| crystal | symmetry | system | theory | remark | result |
|---|---|---|---|---|---|
| m-HfO2 | - | scandium–carbon complex (Sc_Hf–C_O), charge +1, spin 1, on the O site with 3 Hf at a mean 2.08 Å, about C1 symmetry, nucleus: Sc with 6 O at 2.06 to 2.19 Å and 1 C at 2.31 Å, part of the defect, 2.31 Å from the atom with the most spin | PBEsol on HSE06 geometries | the ground state is unsure | net spin within the atom's Voronoi cell 0.111 electrons |
| GaP | - | tellurium–oxygen complex (Te_P–O_P), charge +1, spin 1/2, about C1 symmetry, nucleus: Ga with 1 O at 1.95 Å, 2 P at 2.34 to 2.37 Å and 1 Te at 2.67 Å, 3.76 Å from the atom with the most spin | DD-PBE0 on HSE06 geometries | this charge is never the stable one | net spin within the atom's Voronoi cell 0.039 electrons |
| Si | - | manganese–gold complex (Mn_i–Au_Si), charge -1, spin 5/2, about C3v symmetry, nucleus: Au with 4 Si at 2.33 to 2.43 Å and 1 Mn at 2.52 Å, part of the defect, 2.52 Å from the atom with the most spin | PBEsol on HSE06 geometries | not a gapped ground state in this method; sensitive to the k-mesh | net spin within the atom's Voronoi cell 0.066 electrons |
| rutile TiO2 | - | vacancy–gallium complex (V_O–Ga_Ti), charge 0, spin 1/2, about C1 symmetry, nucleus: O with 3 Ti at 1.86 to 2.02 Å, 2.02 Å from the atom with the most spin | r2SCAN on HSE06 geometries | the defect's images may have set the spin's place | net spin within the atom's Voronoi cell 0.010 electrons |
| Ge | - | iron at an interstitial site (Fe_i), at the measured lattice, charge +1, spin 3/2, about C3v symmetry, nucleus: Ge with 4 Ge at 2.44 to 2.45 Å, 4.73 Å from the atom with the most spin, mean of 3 alike | r2SCAN on HSE06 geometries | - | net spin within the atom's Voronoi cell 0.005 electrons |
| 4H-SiC | P63mc | P on Si's site next to interstitial F, 4H polytype, charge +1, spin 1/2, on the quasi-cubic site of Si, about C1 symmetry, nucleus: Si with 4 C at 1.83 to 1.88 Å, 1.83 Å from the atom with the most spin | HSE06 | this charge is never the stable one | net spin within the atom's Voronoi cell 0.013 electrons; s-orbital spin population in the atom's PAW sphere -0.004 electrons; Np↑ − Np↓ in the atom's PAW sphere -0.009 electrons; Nd↑ − Nd↓ in the atom's PAW sphere 0.015 electrons |
| beta-Si3N4 | P6_3/m | niobium-on-silicon substitution (Nb_Si), charge 0, spin 1/2, about Cs symmetry, nucleus: Si with 4 N at 1.73 to 1.75 Å, 4.58 Å from the atom with the most spin | r2SCAN on HSE06 geometries | - | net spin within the atom's Voronoi cell 0.004 electrons |
| hexagonal La2O3 | P-3m1 | zinc-on-lanthanum substitution (Zn_La), charge -2, spin 1/2, about Cs symmetry, nucleus: La with 7 O at 2.38 to 2.74 Å, 5.51 Å from the atom with the most spin, mean of 2 alike | HSE06 | this charge is never the stable one | net spin within the atom's Voronoi cell 0.004 electrons; Nd↑ − Nd↓ in the atom's PAW sphere 0.002 electrons; f component of the site's PAW-sphere spin magnetisation 0.001 electrons |
| zinc-blende Si0.5Ge0.5 | F-43m | oxygen–fluorine complex (O_i–F_i), an ordered alloy, charge 0, spin 1/2, about Cs symmetry, nucleus: Si with 4 Ge at 2.39 to 2.40 Å, 5.95 Å from the atom with the most spin | DD-PBE0 on HSE06 geometries | this charge is never the stable one; sensitive to the k-mesh | net spin within the atom's Voronoi cell 0.020 electrons |
| rutile SnO2 | P42/mnm | Zn on Sn's site, charge +2, spin 2, about C2v symmetry, nucleus: Sn with 6 O at 2.02 to 2.19 Å, 3.72 Å from the atom with the most spin, mean of 4 alike | DD-PBE0 on HSE06 geometries | a lower, rearranged state exists | net spin within the atom's Voronoi cell -0.007 electrons |
| tetragonal HfSiO4 | I4_1/amd | titanium-on-hafnium substitution (Ti_Hf), charge -2, spin 1, about Cs symmetry, nucleus: Ti with 8 O at 2.12 to 2.71 Å, part of the defect and with the most spin | HSE06 | - | net spin within the atom's Voronoi cell 1.743 electrons; s-orbital spin population in the atom's PAW sphere 0.008 electrons; Np↑ − Np↓ in the atom's PAW sphere 0.008 electrons; Nd↑ − Nd↓ in the atom's PAW sphere 1.667 electrons |
| monoclinic ZrO2 | P21/c | Mg on Zr's site next to Ta on Zr's site, charge -2, spin 1/2, about C1 symmetry, nucleus: Zr with 7 O at 2.06 to 2.28 Å, 3.45 Å from the atom with the most spin | PBEsol on HSE06 geometries | - | net spin within the atom's Voronoi cell 0.021 electrons |
| HfZrO4 | Pc | Ag on Hf's site, polar orthorhombic phase, Hf and Zr in alternate (001) planes, charge 0, spin 1/2, about C1 symmetry, nucleus: Hf with 7 O at 2.09 to 2.25 Å, 3.79 Å from the atom with the most spin | DD-PBE0 on HSE06 geometries | - | net spin within the atom's Voronoi cell 0.001 electrons |
| cubic Y2O3 | - | aluminum-on-yttrium substitution (Al_Y), charge -1, spin 1/2, on the Y site with 6 O at a mean 2.28 Å, about C1 symmetry, nucleus: Y with 6 O at 2.22 to 2.47 Å, 3.77 Å from the atom with the most spin | PBEsol on HSE06 geometries | - | net spin within the atom's Voronoi cell 0.165 electrons |
| GaAs | - | vacancy–silicon complex (V_Ga–Si_As), charge -1, spin 1/2, about Cs symmetry, nucleus: Ga with 4 As at 2.45 to 2.47 Å, 2.46 Å from the atom with the most spin, mean of 2 alike | r2SCAN on HSE06 geometries | this charge is never the stable one | net spin within the atom's Voronoi cell 0.018 electrons |
| ZnO | - | magnesium–silver complex (Mg_Zn–Ag_Zn), charge +1, spin 1, about C1 symmetry, nucleus: Ag with 4 O at 2.08 to 2.13 Å, part of the defect and with the most spin | PBEsol on HSE06 geometries | - | net spin within the atom's Voronoi cell 0.500 electrons |